Calculated properties

With GGA-PBE, we obtain for Mg4ZnS5 (space group C2/m) an avg. NN distance at the S site (6 neighbors) of 2.601 Å.
Calculations on LiAgCuS2 (space group C2/m) with GGA-PBEsol yield an avg. NN distance at the S site (6 neighbors) of 2.445 Å.
Calculations on Ga6SbPS4 (space group C2/m) with GGA-PBE yield an avg. NN distance at the S site (6 neighbors) of 2.693 Å.